intermetallic ScNiCuSn (F-43m, #216) | DFT-r2SCAN | absorptive part of the interband relative permittivity at 3 eV 14 | absorptive part of the interband relative permittivity at 5 eV 11
Pd8In2S (P4/mmm) | DFT-r2SCAN | absorptive part of the interband relative permittivity at 3 eV 9.9 | absorptive part of the interband relative permittivity at 5 eV 5.6
intermetallic Ba<sub>2</sub>IrAuZn<sub>6</sub> (Fm-3m, #225) | DFT-r2SCAN | absorptive part of the interband relative permittivity at 3 eV 20 | absorptive part of the interband relative permittivity at 5 eV 5.5
intermetallic Y<sub>3</sub>Au<sub>2</sub>In<sub>4</sub> (C2/m, #12) | DFT-r2SCAN | absorptive part of the interband relative permittivity at 3 eV 14 | absorptive part of the interband relative permittivity at 5 eV 7.6
intermetallic LaRuGa<sub>2</sub> (P2<sub>1</sub>/m, #11) | DFT-r2SCAN | absorptive part of the interband relative permittivity at 3 eV 15 | absorptive part of the interband relative permittivity at 5 eV 9.9
intermetallic Y<sub>2</sub>NiAl<sub>7</sub> (I4<sub>1</sub>md, #109) | DFT-r2SCAN | absorptive part of the interband relative permittivity at 3 eV 21 | absorptive part of the interband relative permittivity at 5 eV 6.7
Sr2PdAl6 (P-3m1) | DFT-r2SCAN | absorptive part of the interband relative permittivity at 0.5 eV 66 | absorptive part of the interband relative permittivity at 0.75 eV 61 | absorptive part of the interband relative permittivity at 1 eV 45 | absorptive part of the interband relative permittivity at 1.25 eV 39 | absorptive part of the interband relative permittivity at 1.5 eV 28 | absorptive part of the interband relative permittivity at 2 eV 18
intermetallic Pt<sub>3</sub>Cu<sub>3</sub>In<sub>2</sub> (Pmmm, #47) | DFT-r2SCAN | absorptive part of the interband relative permittivity at 0.5 eV 110 | absorptive part of the interband relative permittivity at 0.75 eV 55 | absorptive part of the interband relative permittivity at 1 eV 38 | absorptive part of the interband relative permittivity at 1.25 eV 27 | absorptive part of the interband relative permittivity at 1.5 eV 22 | absorptive part of the interband relative permittivity at 2 eV 16
intermetallic Sc<sub>3</sub>ZnGa<sub>2</sub> (P-3m1, #164) | DFT-r2SCAN | absorptive part of the interband relative permittivity at 3 eV 15 | absorptive part of the interband relative permittivity at 5 eV 7.9
V2Ru5P (Pbam) | DFT-r2SCAN | absorptive part of the interband relative permittivity at 0.5 eV 31 | absorptive part of the interband relative permittivity at 0.75 eV 47 | absorptive part of the interband relative permittivity at 1 eV 44 | absorptive part of the interband relative permittivity at 1.25 eV 46 | absorptive part of the interband relative permittivity at 1.5 eV 55 | absorptive part of the interband relative permittivity at 2 eV 47
BaCa2Ag2 (Cmc21) | DFT-r2SCAN | absorptive part of the interband relative permittivity at 3 eV 3.2 | absorptive part of the interband relative permittivity at 5 eV 2.9
intermetallic Hf<sub>3</sub>Ga<sub>5</sub> (Cmcm, #63) | DFT-r2SCAN | absorptive part of the interband relative permittivity at 0.5 eV 48 | absorptive part of the interband relative permittivity at 0.75 eV 36 | absorptive part of the interband relative permittivity at 1 eV 30 | absorptive part of the interband relative permittivity at 1.25 eV 28 | absorptive part of the interband relative permittivity at 1.5 eV 25 | absorptive part of the interband relative permittivity at 2 eV 21
CoRhZnSn (F-43m) | DFT-r2SCAN | absorptive part of the interband relative permittivity at 0.5 eV 18 | absorptive part of the interband relative permittivity at 0.75 eV 15 | absorptive part of the interband relative permittivity at 1 eV 18 | absorptive part of the interband relative permittivity at 1.25 eV 23 | absorptive part of the interband relative permittivity at 1.5 eV 29 | absorptive part of the interband relative permittivity at 2 eV 17
palladium tin arsenide Pd<sub>6</sub>SnAs (P4/mmm, #123) | DFT-r2SCAN | absorptive part of the interband relative permittivity at 3 eV 13 | absorptive part of the interband relative permittivity at 5 eV 6.4
ThIr2Zn2 (P4/mmm) | DFT-r2SCAN | absorptive part of the interband relative permittivity at 3 eV 14 | absorptive part of the interband relative permittivity at 5 eV 8.5
BaRhIn (C2/m) | DFT-r2SCAN | absorptive part of the interband relative permittivity at 3 eV 9.0 | absorptive part of the interband relative permittivity at 5 eV 4.0
strontium aluminum silicide Sr<sub>3</sub>Al<sub>2</sub>Si<sub>4</sub> (C2/m, #12) | DFT-r2SCAN | absorptive part of the interband relative permittivity at 0.5 eV 10 | absorptive part of the interband relative permittivity at 0.75 eV 7.7 | absorptive part of the interband relative permittivity at 1 eV 6.5 | absorptive part of the interband relative permittivity at 1.25 eV 10 | absorptive part of the interband relative permittivity at 1.5 eV 15 | absorptive part of the interband relative permittivity at 2 eV 17
YNiC (P42/mmc) | DFT-r2SCAN | absorptive part of the interband relative permittivity at 3 eV 10 | absorptive part of the interband relative permittivity at 5 eV 5.2
lanthanum yttrium nitride La<sub>5</sub>YN<sub>5</sub> (C2/m, #12) | DFT-r2SCAN | absorptive part of the interband relative permittivity at 3 eV 5.9 | absorptive part of the interband relative permittivity at 5 eV 5.2
intermetallic SrCa<sub>3</sub>Mg<sub>8</sub> (R3m, #160) | DFT-r2SCAN | absorptive part of the interband relative permittivity at 0.5 eV 60 | absorptive part of the interband relative permittivity at 0.75 eV 51 | absorptive part of the interband relative permittivity at 1 eV 43 | absorptive part of the interband relative permittivity at 1.25 eV 23 | absorptive part of the interband relative permittivity at 1.5 eV 12 | absorptive part of the interband relative permittivity at 2 eV 4.4
cerium nickel silicide CeNi<sub>2</sub>Si<sub>2</sub> (I4/mmm, #139) | DFT-r2SCAN | absorptive part of the interband relative permittivity at 3 eV 11 | absorptive part of the interband relative permittivity at 5 eV 8.5
intermetallic ZrTaGa<sub>2</sub> (Pnma, #62) | DFT-r2SCAN | absorptive part of the interband relative permittivity at 3 eV 16 | absorptive part of the interband relative permittivity at 5 eV 13
barium palladium tin arsenide BaPd<sub>2</sub>SnAs (I4/mmm, #139) | DFT-r2SCAN | absorptive part of the interband relative permittivity at 3 eV 5.6 | absorptive part of the interband relative permittivity at 5 eV 6.3
intermetallic Ta<sub>3</sub>VIr<sub>4</sub> (P2/m, #10) | DFT-r2SCAN | absorptive part of the interband relative permittivity at 0.5 eV 64 | absorptive part of the interband relative permittivity at 0.75 eV 42 | absorptive part of the interband relative permittivity at 1 eV 32 | absorptive part of the interband relative permittivity at 1.25 eV 16 | absorptive part of the interband relative permittivity at 1.5 eV 14 | absorptive part of the interband relative permittivity at 2 eV 21
intermetallic Pd<sub>8</sub>Cu<sub>2</sub>Au<sub>3</sub> (P2/m, #10) | DFT-r2SCAN | absorptive part of the interband relative permittivity at 0.5 eV 99 | absorptive part of the interband relative permittivity at 0.75 eV 64 | absorptive part of the interband relative permittivity at 1 eV 44 | absorptive part of the interband relative permittivity at 1.25 eV 33 | absorptive part of the interband relative permittivity at 1.5 eV 26 | absorptive part of the interband relative permittivity at 2 eV 19
intermetallic Sc<sub>2</sub>HfIr<sub>9</sub> (P4/mmm, #123) | DFT-r2SCAN | absorptive part of the interband relative permittivity at 0.5 eV 55 | absorptive part of the interband relative permittivity at 0.75 eV 47 | absorptive part of the interband relative permittivity at 1 eV 62 | absorptive part of the interband relative permittivity at 1.25 eV 53 | absorptive part of the interband relative permittivity at 1.5 eV 27 | absorptive part of the interband relative permittivity at 2 eV 27
BaPd2GaSn (P4/nmm) | DFT-r2SCAN | absorptive part of the interband relative permittivity at 0.5 eV 86 | absorptive part of the interband relative permittivity at 0.75 eV 51 | absorptive part of the interband relative permittivity at 1 eV 32 | absorptive part of the interband relative permittivity at 1.25 eV 21 | absorptive part of the interband relative permittivity at 1.5 eV 18 | absorptive part of the interband relative permittivity at 2 eV 11
intermetallic Ta<sub>2</sub>Pt (Fmmm, #69) | DFT-r2SCAN | absorptive part of the interband relative permittivity at 0.5 eV 38 | absorptive part of the interband relative permittivity at 0.75 eV 30 | absorptive part of the interband relative permittivity at 1 eV 27 | absorptive part of the interband relative permittivity at 1.25 eV 31 | absorptive part of the interband relative permittivity at 1.5 eV 23 | absorptive part of the interband relative permittivity at 2 eV 27
Y3Mg3PtGe2 (P-62m) | DFT-r2SCAN | absorptive part of the interband relative permittivity at 3 eV 14 | absorptive part of the interband relative permittivity at 5 eV 7.3
intermetallic Zr<sub>4</sub>PtZn<sub>3</sub> (Pmm2, #25) | DFT-r2SCAN | absorptive part of the interband relative permittivity at 0.5 eV 89 | absorptive part of the interband relative permittivity at 0.75 eV 55 | absorptive part of the interband relative permittivity at 1 eV 37 | absorptive part of the interband relative permittivity at 1.25 eV 28 | absorptive part of the interband relative permittivity at 1.5 eV 21 | absorptive part of the interband relative permittivity at 2 eV 15
intermetallic AgGa<sub>8</sub> (I4/mmm, #139) | DFT-r2SCAN | absorptive part of the interband relative permittivity at 3 eV 6.1 | absorptive part of the interband relative permittivity at 5 eV 1.6
intermetallic Sr<sub>3</sub>Au<sub>2</sub>Ga<sub>3</sub> (Cmcm, #63) | DFT-r2SCAN | absorptive part of the interband relative permittivity at 0.5 eV 76 | absorptive part of the interband relative permittivity at 0.75 eV 43 | absorptive part of the interband relative permittivity at 1 eV 32 | absorptive part of the interband relative permittivity at 1.25 eV 22 | absorptive part of the interband relative permittivity at 1.5 eV 16 | absorptive part of the interband relative permittivity at 2 eV 12